1. AgTe5 (Cmcm), (023) facet: r²SCAN+rVV10 WF 5.10 eV
2. InLa2Ge2 (P4/mbm), (310) facet: r2SCAN meta-GGA WF 3.26 eV
3. Zr3S4 (Cmmm), (201) facet: r2SCAN meta-GGA WF 3.58 eV
4. Sc5SiTe5 (C2/m), (101) surface: r²SCAN+rVV10 WF 4.06 eV
5. Ni5Ge (Cmme), (111) facet: r2SCAN meta-GGA WF 4.56 eV
6. Zr5AgBi3 (P63/mcm), (11-20) surface: r2SCAN meta-GGA WF 3.68 eV
7. Fe2Pt (I41/amd), (116) surface: r2SCAN meta-GGA WF 4.90 eV
8. CuScSi (Pnma), (101) facet: r2SCAN meta-GGA WF 3.47 eV
9. Zr5S2 (C2/c), (311) facet: r2SCAN meta-GGA WF 3.32 eV
10. NbTi2Si (P42/n), (110) facet: r2SCAN meta-GGA WF 3.60 eV
11. InRhNiMn (F-43m), (110) facet: r2SCAN meta-GGA WF 4.51 eV
12. Sn5S6 (C2/m), (110) facet: r²SCAN+rVV10 WF 4.60 eV
13. Pd3Mn2 (Cmmm), (100) facet: r2SCAN meta-GGA WF 4.16 eV
14. AlSm4Se2 (Cmcm), (011) facet: r²SCAN+rVV10 WF 2.82 eV
15. PtErSi (Pnma), (301) facet: r2SCAN meta-GGA WF 3.84 eV
16. Fe4ThB (P6/mmm), (10-11) facet: r2SCAN meta-GGA WF 3.56 eV
17. GaCr2V3 (P-3m1), (11-20) facet, no spin: DFT (PBEsol) WF 4.82 eV
18. AlTa6Sb (Pm-3), (100) facet: DFT (PBEsol) WF 4.24 eV
19. Sb3AsTe3 (R-3m), (0001) surface: r2SCAN meta-GGA WF 4.27 eV
20. In5AuSr2 (Cmcm), (001) facet: r2SCAN meta-GGA WF 3.31 eV
21. Zn2Ni3Ca (Cmmm), (131) facet, no spin: r2SCAN meta-GGA WF 3.80 eV
22. IrNi5 (C2/m), (11-2) facet: r2SCAN meta-GGA WF 5.04 eV
23. Ho2CTe (P63/mmc), (0001) surface: r²SCAN+rVV10 WF 5.14 eV
24. PtTbGe2 (Immm), (001) facet: r2SCAN meta-GGA WF 2.76 eV